{"compound": "Pt2MnO4", "space_group": "Fd-3m", "method": "PBE+U", "net moment [μB/atom]": 0.53}